DFT results

* GaN, H_i-N_i complex, charge +1, spin 1/2, about C1 symmetry, nucleus: Ga with 4 N at 1.90 to 1.94 Å, 1.92 Å from the atom with the most spin: r2SCAN on HSE06 geometries (remark: the isotropic part lacks core polarization; in a test radical the isotropic part was over 25% off the all-electron value) isotropic ⁶⁹Ga hyperfine coupling a -61.5 MHz, axial ⁶⁹Ga hyperfine coupling b (A∥ = a + 2b) -2.12 MHz